Formula & System & Theory & Remark & O K-edge XANES onset shift (same atom, with defect minus without) [eV] & Shift in the center of gravity of the O K-edge absorption relative to the same atom without the defect [eV] \\
\hline
amorphous InGaZnO₄ with a low mass density of 5.24 g cm⁻³ & O atom (neighbours Ga at 1.87 Å (which has 4 O), Ga at 1.91 Å (5 O), In at 2.14 Å (4 O); 3.65 Å from the defect) at an O vacancy (charge 0; the missing O was bonded to 2 In and 2 Zn; nearest metals In at 2.1 Å, In at 2.1 Å, Zn at 2.5 Å, Zn at 2.6 Å and Ga at 3.7 Å) & r2SCAN with a full core hole & such values missed their lab check; a learned potential made the glass; includes a lasting rearrangement of the glass & 0.86 & 0.49 \\